Calculated properties

When the Te(As) defect in As2 Li2 Th1 in P-3m1 (1 out of 18) is calculated with DFT-r2SCAN (remark: doubtful), the substitution energy is 0.23 eV.
We ran HSEsol on the Ti(Bi) defect (next to 3 Bi) in Bi3 S1 Te2 in P-3m1 (1 out of 18) and found that its theoretical largest eigenvalue gap in the neighborhood of the Fermi level is 0.211 eV, its theoretical occupied-unoccupied gap is 0.000 eV and its largest local spin magnetic moment μ_spin is 0.088 Bohr magnetons.
We ran DFT-r2SCAN on the (100) surface of FeRh2Ge in I4/mmm (7.9 Å film) and found that its electronic DOS in a window of about ±0.2 eV centered on the Fermi energy is 0.654 states/eV per atom, its degree of spin polarisation around E_F is -32.48 % and its largest local spin magnetic moment μ_spin is 3.524 Bohr magnetons.
We ran PET-OMat-S (machine-learned potential) on Pd1 Rh3 in P4/mmm and found that its ΔE_f is 0.04 eV per atom.
When a neutral Cs vacancy in CsKMg2Sb2 in P4mm (24-atom cell, from the pure elements) is calculated with PBEsol+D3, the energy of formation is 2.55 eV.
We ran DFT-PBEsol on Ge1 K2 Mg1 S4(1 0 0) in I-42m (film thickness 7.6 Å) and found that its VBM depth below vacuum is 6.23 eV.
We ran DFT-HSE06 on Cs3 O4 Ta1(1 0 0) in I-42m (film thickness 12.2 Å) and found that its average nearest-neighbor distance ⟨d_NN⟩ is 2.266 Å, its film thickness (nucleus to nucleus) is 10.29 Å and its smallest interatomic separation is 1.849 Å.
We ran DFT-HSE06 on a thin (110)-oriented layer of Cu1 Sr2 (around 8 angstroms thick, outermost copper swapped out for magnesium) and found that its electronic DOS in a window of about ±0.2 eV centered on the Fermi energy is 1.046 states/eV per atom.
When Co2 Fe6 Ni2 Pd1 Pt1 in Cm is calculated with PET-OMat-S (machine-learned potential), the VRH shear modulus G is 63.05 GPa, the VRH-averaged elastic modulus E is 166.1 GPa, the highest Γ-point phonon frequency of the simulation cell is 273.5 1/cm, the enthalpy of mixing ΔH_mix from the Amm2 end members Fe3CoPtNi and Fe3CoPdNi is -2.010 meV per atom, the isotropic Poisson ratio (VRH) is 0.317 and the polycrystalline longitudinal elastic wave velocity v_l is 4.876 km/s.
We ran DFT-r2SCAN on Co2 Ni3(1 1 0) in I4/mmm (film thickness 5.2 Å) and found that its electronic DOS in a window of about ±0.2 eV centered on the Fermi energy is 1.008 states/eV per atom, its degree of spin polarisation around E_F is -72.94 % and its largest local spin magnetic moment μ_spin is 2.101 Bohr magnetons.
We ran DFT-PBEsol on the Ta(Cr) defect in cubic Laves phase TiCr2 (1 out of 16) and found that its electronic DOS in a window of about ±0.4 eV centered on the Fermi energy is 0.718 states/eV per atom.
We ran DFT-r2SCAN on Pd13 Pt3 in Amm2 and found that its unit cell dimension a is 7.861 Å, its lattice parameter b is 7.803 Å and its c is 7.808 Å.